Simulation summary

Within DFT-r2SCAN, GdCrOSe2 (space group C2/m) is found to have a number of 2p electrons per oxygen atom in filled states of 4.9, a barycentre of the filled part of the O 2p band referenced to the Fermi energy of -4.86 eV, a number of 4p electrons per selenium atom in filled states of 4.6 and a barycentre of the filled part of the Se 4p band referenced to the Fermi energy of -3.53 eV.